{"formula": "Cd2Mg3Te5", "sg": "I-4m2", "xc": "r²SCAN", "CBM effective mass [mₑ]": 0.16}
{"formula": "strontium hexafluorozirconate (SrZrF₆)", "sg": "Fm-3m, no. 225", "xc": "r²SCAN", "remark": "doubtful", "CBM effective mass [mₑ]": 3.52}
{"formula": "C₅H₄N₂O₂", "sg": "P2₁/m, no. 11", "case": "-2% uniaxial strain along [010]", "xc": "rVV10", "remark": "doubtful", "CBM effective mass [mₑ]": 2.97}
{"formula": "Li3CuCl6", "sg": "R3", "xc": "PBEsol", "CBM effective mass [mₑ]": 1.54}